When orthorhombic TiVGe(0 0 1) surface [Pnma] (4.0-Å-thick slab) is calculated with DFT-r2SCAN, the calculated bandgap energy is 0.00 eV.
When tetragonal CaPtAl [P4/nmm] is calculated with DFT-HSE06, the calculated bandgap energy is 0.00 eV.
We ran GW (G0W0 from PBEsol) on rhombohedral Al₂SnI₆ [R3] and found that its calculated bandgap energy is 3.24 eV.
When the (100) surface of CdHg2SeTe2 [Cmc21] (6.7 Å film) is calculated with DFT-PBEsol, the calculated bandgap energy is 1.38 eV.
When a thin film exposing the (101) face of Y₄ZnAl (≈10-Å-thick layer) is calculated with MS-PBEl, the calculated bandgap energy is 0.00 eV.
We ran DFT-HSE06 on Sr2BiSbO4BrCl [Pm] and found that its calculated bandgap energy is 4.53 eV.
When monoclinic Ba₆O₅F(0 1 0) surface [C2/m] (11.6-Å-thick slab) is calculated with HISS, the calculated bandgap energy is 0.00 eV.
When tetragonal Rb₂CuAuCl₆ [I4/mmm] is calculated with DFT-PBEsol, the calculated bandgap energy is 0.30 eV.